{"compound": "reaction MoO2Cl2* + Si* → MoO2Cl* + SiCl* on Si-terminated hexagonal MoSi2(10-11)", "method": "r²SCAN+rVV10//rev-vdW-DF2", "remark": "the same calculation in rev-vdW-DF2 missed its lab check", "activation energy relative to the separately adsorbed reactants [eV]": 1.24}
{"compound": "the reaction Ru(acac)3* + O* → Ru(acac)2* + CH3C(O)2CHC(CH3)O* on Ru(10-15)", "system": "acac: acetylacetonate", "method": "RPBE//rev-vdW-DF2", "remark": "the saddle is only one stage's, and another may be higher; the barrier may be far too high, as the path may not begin at the reactant's lowest pose; DFT didn't follow the whole path", "activation energy relative to the separately adsorbed reactants [eV]": 2.39}